DFT results

| Crystal | Case | Theory | Remark | FS energy referenced to the separated reactants, neutral site and gas-phase HF [eV] |
|---|---|---|---|---|
| regular Al-O bond near the interface of Al2SiO5 on GaN(0001) | 1.4 Å into the amorphous Al2SiO5 from interface 1, the Ga face, (0001), of GaN against Al2SiO5, total charge 0, reaction: among the atoms of Al-O + HF, a step that breaks O-H, O-Al, O-Al, Al-F, Al-O and Al-F and forms O-H, Al-O, Al-F and Al-O | r²SCAN+rVV10 | one path at one site in one model; an end point may not be fully relaxed; the path dips below its end; not checked against measurements | 0.41 |